{"formula": "tetragonal MoRu3Si2", "sg": "P4/mmm, No. 123", "case": "(101) facet, d_slab = 11.0 Å", "xc": "MS1", "theoretical energy gap [eV]": 0.00}
{"formula": "hexagonal Ba2AuCuAs2", "sg": "P-6m2, No. 187", "case": "Pb(Cu) center, 1 out of 4", "xc": "rev-vdW-DF2", "DOS within ~0.4 eV of E_F [states/eV per atom]": 0.267}